{"compound": "InAlN2", "space_group": "R3m", "method": "DFT (r2SCAN)", "remark": "without LO-TO splitting", "top zone-centre optical mode [cm^-1]": 792}
{"compound": "Sb₂Ga₂S₅Se", "space_group": "C2", "method": "DFT-PBEsol", "reciprocal of the direction-averaged inverse hole effective mass [m_0]": 0.688, "G_H [GPa]": 14.30, "Young's modulus (Voigt–Reuss–Hill average) [GPa]": 37.55, "Poisson's ratio ν_H in the Hill approximation": 0.313, "longitudinal sound speed in the polycrystalline material [km s⁻¹]": 3.519}
{"compound": "orthorhombic BeSiN₂", "space_group": "Pna2₁", "system": "at 5 GPa", "method": "DD-PBE0", "calculated E_gap [eV]": 7.10}
{"compound": "Sc2InS", "space_group": "R-3m", "method": "DFT-PBEsol", "θ_D^el [K]": 372.7}
{"compound": "Pd₄S", "space_group": "P-42₁c", "system": "+2% uniaxial strain along [110]", "method": "DFT-PBEsol", "DOS within ~0.2 eV of E_F [states/eV per atom]": 0.523, "ΔE vs. the undeformed cell [meV per atom]": 2.410, "axial stress under uniaxial loading (tensile positive) [GPa]": 2.624}
{"compound": "Co₈Al₃C", "space_group": "P422", "system": "on the lattice of W8Al3C", "method": "DFT (LDA)", "net magnetization [μB/atom]": 0.87}
{"compound": "Cs3RbTe2", "space_group": "P-4m2", "system": "-1.5% biaxial strain in the (001) plane", "method": "vdW-DF3-opt1", "volume per atom [Å^3/atom]": 53.7}
{"compound": "Rb₃NaAuICl₂", "space_group": "Pm", "system": "+0.75% shear strain between [100] and [010]", "method": "DSH+SOC", "calculated E_gap [eV]": 4.59}